Computed values

DFT-HSE06 gives an added Sn atom (bonded to 4 O at 2.09 to 2.44 Å; 6.7 Å into the amorphous InGaZn4O7 from the interface) at Sn on Zn's site with added H (charge +1; 6.2 Å into the amorphous InGaZn4O7 from the interface) in a stack of all-amorphous Al2O3-on-InGaZn4O7 stack (remark: one small model of the interface; includes a wider rearrangement of the stack) a q_Sn (IAO, ground state) of 0.84 e.